First-principles data

Formula  Space group  Case  Functional  Remark  E_seg per Ta atom (bulk → relaxed cleavage surface, negative values weaken cohesion) [eV]  Change in relaxed work of separation ΔW_sep/W_sep,0 relative to the pure crystal [%]  Relaxed W_sep (total for the two surfaces) [J/m^2]
MoSi₂  I4/mmm  (001) cleavage through a layer of substitutional Ta on Mo sites, C11b structure, Ta sheet of 2.44 nm⁻² or 1 per 4 primitive surface cells, uncharged cell, fracture plane between atomic layers spaced 1.33 Å, Si outermost on each face  PBEsol on rescaled r2SCAN geometries  not checked against measurements  -0.29  -2.2  5.16